Calculated properties

Task: estimate the PBEsol result for hexagonal potassium bismuthide (0001) (P63/mmc) (10.9 Å film).
Answer: IP 2.43 eV

Task: estimate the HSE06 result for BiTaLi2O6 (R3).
Answer: computed largest energy gap near the Fermi level 3.076 eV and computed energy gap between occupied and unoccupied states 3.076 eV

Q: What does r2SCAN give for Ba3O2 (110) (I41md) (8.2 Å film)?
A: The DOS within ~0.2 eV of E_F is 0.530 states/eV per atom.

Q: What does HISS give for a sheet of WSeTe (Pmmn) (2 layers)?
A: The IP is 5.22 eV.

Q: What does HSE06 give for neutral ruthenium on the copper site (Ru_Cu) (4-fold site) in Cu2RuO5 (C2/m) (32-atom cell, from the pure elements) (remark: doubtful: it includes the strain energy of another functional's geometry)?
A: The E_f is -0.90 eV.

Q: What does AM05 give for neutral gallium on the rhodium site (Ga_Rh) in GaZnCoRh (F-43m) (32-atom cell)?
A: The DOS within ~0.4 eV of E_F is 0.472 states/eV per atom.

Task: estimate the PBEsol result for Sc5S6 (C2/m).
Answer: lowest optical phonon frequency at Γ (imaginary shown as negative) 152.4 cm-1

Task: estimate the PBEsol result for Bi substituting for Au in TiAu2 (I4/mmm) (1 in 18).
Answer: DOS within ~0.4 eV of E_F 0.789 states/eV per atom, spin polarization around the Fermi energy 15.63 %, net magnetic moment of the simulation cell (spin only) 3.953 μ_B and max. atomic spin moment m_s 0.638 μ_B